DFT results

HSE12s+SOC run on Nb2VWAl2 (C2/m) finished: density of states within about 0.4 eV of the Fermi energy = 0.526 states/eV per atom
rVV10 run on Ti2Hg (I4/mmm) finished: formation energy from the elements = 0.0 eV atom⁻¹
SevenNet-l3i5 (machine-learned potential) run on Mg2IrPtCu4 (I4/mmm) finished: lowest zone-centre optic mode frequency (negative when imaginary) = 48.71 1/cm
BLYP+U run on Hf4C3O (Cmmm) finished: computed band gap = 0.0 eV
LDA run on Ba2AgCu (R3m), -1% biaxial strain in the (11-20) plane finished: density of states within about 0.2 eV of the Fermi energy = 0.527 states/eV per atom, mean carrier speed at the Fermi energy = 4.472 10⁵ m/s, energy relative to the unstrained structure = 0.867 meV per atom, average in-plane stress (σxx + σyy)/2 (tensile > 0) = -0.390 GPa
rVV10+SOC run on CsY2TlTe4 (P-6m2) finished: GH = 17.16 GPa, E_Hill = 43.64 GPa, elastic constant C11 = 50.41 GPa, elastic constant C12 = 20.38 GPa, elastic constant C13 = 22.13 GPa
r²SCAN+SOC run on Cu6InSn (P-6m2), on the lattice of Ni6InSn finished: density of states within about 0.2 eV of the Fermi energy = 0.272 states/eV per atom
r2SCAN run on wakefieldite (YVO4), uniaxially strained by +1.5% along [001] finished: energy relative to the unstrained structure = 2.288 meV per atom, stress along the uniaxial loading direction (positive for tension) = 3.763 GPa
PBEsol run on Sr2CaPbTe4 (P2/m), +1.5% uniaxial strain along [001], other dimensions held (remark: without LO-TO splitting) finished: highest optical phonon frequency at Γ = 173 1/cm
rVV10 run on solid hydrogen peroxide (HO), +1.6% (110) biaxial strain finished: energy relative to the unstrained structure = 0.587 meV per atom, average in-plane stress (σxx + σyy)/2 (tensile > 0) = 0.736 GPa
LDA run on MgBeSn2P2As2 (P1) finished: computed band gap = 0.7 eV
r2SCAN run on MgCuAl (I4mm), on the lattice of MgZnAl finished: ρph(300 K) in the ab plane = 9.202 uOhm cm, ρc (phonon-limited, 300 K) = 9.592 uOhm cm, e-ph coupling constant = 0.494, average distance an electron travels between collisions at 300 K = 10.25 nm
MACE-MPA-0 (machine-learned potential) run on Mg6InSn (P-6m2) finished: GH = 15.30 GPa, E_Hill = 40.71 GPa, elastic constant C11 = 61.07 GPa, elastic constant C12 = 30.30 GPa, elastic constant C13 = 28.17 GPa, elastic constant C33 = 64.09 GPa
PBEsol run on AgCu2PS4 (Pmn21), +2.4% uniaxial strain along [010], other dimensions held (remark: without LO-TO splitting) finished: highest optical phonon frequency at Γ = 479 1/cm
PBEsol run on InAl6N7 (R3m), uniaxially strained by +0.5% along [0001] finished: ε(0) = 9
TM run on MgRh2B2 (I4/mmm) finished: formation energy from the elements = -0.4 eV atom⁻¹